Computed values

crystal	space group	system	method	remark	result
Sb on B's site beside an adatom of H in free-standing monolayer h-BN	-	-	r²SCAN+rVV10 with spin–orbit coupling	such values missed their lab check	(+1/0) thermodynamic transition level above the valence band edge 1.03 eV; (+1/0) charge transition level relative to the vacuum level -5.01 eV; (0/-1) thermodynamic transition level above the valence band edge 3.91 eV; (0/-1) charge transition level relative to the vacuum level -2.13 eV
monoclinic ZrO2	P21/c	interstitial Zr, net spin 0 μB at charge +4 and 1 μB at charge +3	HSE06	an unsure charge correction	(+4/+3) thermodynamic transition level above the valence band edge 2.96 eV; (+4/+3) thermodynamic transition level below the conduction band edge 2.33 eV